{"formula": "the aqueous equilibrium [Ce(C6H5O2)(H2O)7]²⁺ ⇌ [Ce(C6H4O2)(H2O)7]⁺ + H⁺", "case": "ligand, in any protonation state: catecholate", "xc": "ωB97M-V/C-PCM//B3LYP-D4 with no outer waters and a literature proton hydration energy", "remark": "the same calculation in ωB97M-V/SMD missed its lab check", "pKa value at 25 °C": 3.0}
{"formula": "β-Si3N4", "case": "iron interstitial (Fe_i), charge -2, spin 1, about Cs symmetry, nucleus: Si with 4 N at 1.71 to 1.79 Å and 1 Fe at 2.35 Å, 2.35 Å from the atom with the most spin", "xc": "DD-PBE0 on HSE06 geometries", "remark": "the isotropic part lacks core polarization", "isotropic HFCC of ²⁹Si [MHz]": 5.17, "²⁹Si anisotropic HFCC A_aniso (A∥ = A_iso + 2A_aniso) [MHz]": -0.42}
{"formula": "non-crystalline In–Ga–Zn oxide with [In]:[Ga]:[Zn] = 3:2:1", "case": "Ga atom (bonded to 4 O; 3.85 Å from the defect) at an O vacancy (charge 0; the missing O was bonded to 2 In and 2 Ga; nearest metals In at 1.9 Å, Ga at 2.2 Å, In at 2.3 Å, Ga at 2.4 Å and In at 2.9 Å)", "xc": "LAK on r²SCAN geometries", "remark": "such values missed their lab check; a learned potential made the glass; the sign means little, as η is near 1", "nuclear quadrupole coupling constant C_Q of ⁷¹Ga [MHz]": -15.3}
{"formula": "amorphous indium-gallium oxide (1:2 In:Ga)", "case": "O atom (bonded to 2 In and 1 Ga; 3.11 Å from the defect) at an O vacancy holding one H (charge +1; as H on metal; the missing O was bonded to 4 In; nearest metals In at 2.1 Å, In at 2.2 Å, In at 2.3 Å, Ga at 3.3 Å and In at 3.6 Å)", "xc": "HSE06 on r²SCAN geometries", "remark": "such values missed their lab check; a learned potential made the glass", "¹⁷O quadrupole coupling constant (C_Q) [MHz]": 6.19}